PET-MAD-S 1.6 (machine-learned potential) predicts that the tantalum hafnium carbide TaHfC2 (space group C2/m, monoclinic) has a bulk modulus B0 of 237 GPa.

rev-vdW-DF2 gives BaSrZrTiO6 (space group F-43m) (+1.5% uniaxial strain along [001]) (remark: doubtful) a directional harmonic mean hole mass ⟨1/mh*⟩⁻¹ of 1.210 mₑ.

PBEsol+SOC gives 4H-Ag (uniaxial strain ε = -1% along [11-20]) a calculated band gap of 0.00 eV. Experimentally, unstrained Ag (Fm-3m) has a band gap of 0 eV (a metal, no gap).

DFT (LDA) predicts that CaIn2BaCl6 (space group R3) (on the lattice of CaIn2PbCl6) has a conduction-band effective mass of 0.90 mₑ.